DFT results

1. hydroxylated monoclinic ZrO2(-111) surface (4.5 bridging OH/nm²), Ti atom (in C6H18N3Ti; bonded to 3 N, and to 2 O of the surface) of the adsorbed product of the step O-H* + Ti(NMe2)4 → O-Ti(NMe2)3* + HNMe2, at a coverage of 0.75/nm²: r2SCAN on r2SCAN+rVV10 geometries (remark: the product may have lower forms) ground-state QTAIM charge of Ti 2.10 e, q_Bader(Ti) with the core hole (hole charge included) 1.85 e, adsorbate Bader electron gain in the core-hole state (overstates charge transfer) 0.46
2. niobium nitride (Nb4N3) (I4/mmm), vacancy-mediated Ti diffusion, substituting for Nb, as a complex with a vacant Nb site: r²SCAN QB(Ti, TS) from Bader charge analysis 1.49 e, m_Ti at the TS 0 μB, relaxation volume at the saddle point 1.6 Å³, d_min(Ti-N) at the TS 1.89 Å
3. Cl-covered Si(100)-p(2×1) with all dimers doubly occupied (one Cl per dimer Si), Ti atom (in C4H12O4Ti; bonded to 4 O, and to Cl of the surface) of reacted Ti(OMe)4 (turned into C4H12ClO4Ti (with Cl from the slab, on Si)), at a coverage of 0.85/nm²: r2SCAN on r2SCAN+rVV10 geometries (remark: other products may be lower) ground-state QTAIM charge of Ti 2.21 e
4. pristine rutile TiO2(110), surface Ti atom (bonded to 5 O, and to S of the adsorbate; 1.0 Å below the adsorbate-free surface's top heavy atom) beside the adsorbed product of the step H2S → SH* + H* (H2S dissociates at a bond to H), at a coverage of 0.87/nm²: r2SCAN on r2SCAN+rVV10 geometries (remark: the product may have lower forms) ground-state QTAIM charge of Ti 2.23 e, q_Bader(Ti) with the core hole (hole charge included) 1.99 e
5. an extra Ti atom in hydrogenated amorphous silicon carbonitride (SiCN:H) with 21% H, charge +4, mean over cells' lowest sites: r²SCAN (remark: the glass is a bond-switching model; the guest binds to a flaw of the glass in some cells) Bader charge on the Ti atom 1.92 e, M_tot 0.0 μB
6. tetragonal strontium titanium trioxide, V_Ti–La_Sr complex, charge -3, atom: Ti with 6 O at 1.78 to 2.05 Å, 3.9 Å from the defect: r²SCAN Ti Bader charge q (ground state) 2.24 e, change in Ti Bader charge relative to the perfect crystal -0.05 e
7. bare β-Si3N4 (0001) surface, Ti atom (in C6H18N3Ti; bonded to 3 N, and to 3 N of the surface) of reacted Ti(NMe2)4 (split into C6H18N3Ti (on N and Si) and C2H6N (on Si)), at a coverage of 0.67/nm²: r2SCAN on r2SCAN+rVV10 geometries (remark: the surface is metastable, as it has a lower form; other products may be lower; less sure, as electrons probably drifted into a level that the hole pulls down) q_Bader(Ti) with the core hole (hole charge included) 1.76 e, adsorbate Bader electron gain in the core-hole state (overstates charge transfer) 0.68
8. Ti dissolved interstitially in a-SiCN:H with 39% H, net charge +1, mean of the cells: r²SCAN (remark: the glass is a bond-switching model) Bader charge of Ti at the start of migration 1.75 e, initial-state total magnetic moment for migration 1 μB, distance between Ti and the closest neighboring atom in the initial configuration for migration 1.85 Å, elastic strain energy of the glass network at the start of migration 5.80 eV
9. amorphous Pd80Si20 with one Pd atom replaced by Ti, site average: r²SCAN (remark: a learned potential made the glass) Bader charge on the Ti atom 1.56 e, Bader atomic volume of Ti 9.5 Å³, magnetic moment on Ti 0 μB, distance between Ti and the closest atom 2.54 Å
10. clean Co(0001), Ti atom (in Cl3Ti; bonded to 3 Cl, and to 2 Co of the surface) of the adsorbed product of the step TiCl4 → TiCl3* + Cl*, at a coverage of 1.19/nm²: r2SCAN on r2SCAN+rVV10 geometries (remark: the product may have lower forms) ground-state QTAIM charge of Ti 1.65 e, q_Bader(Ti) with the core hole (hole charge included) 1.28 e, site-resolved Ti spin moment in the electronic ground state -0.48 μB, on-site spin magnetic moment μs of Ti (XPS final state, with core hole) -2.13 μB, adsorbate Bader electron gain in the core-hole state (overstates charge transfer) 1.31